DFT (r2SCAN) predicts that SnIn10S14 [Pm, #6] has a density ρ of 4.78 g/cm3, an energy relative to competing phases of 25 meV/atom and an energy of cohesion of 3.45 eV per atom. Experimentally, In5Sn0.5S7 (alloy, monoclinic) has a density of 4.88 g/cm³ (X-ray).